{"formula": "Ba2NdSbO6", "sg": "R-3", "xc": "hybrid DFT (HSE06)", "remark": "4f levels left out", "theoretical min. direct gap [eV]": 5.81}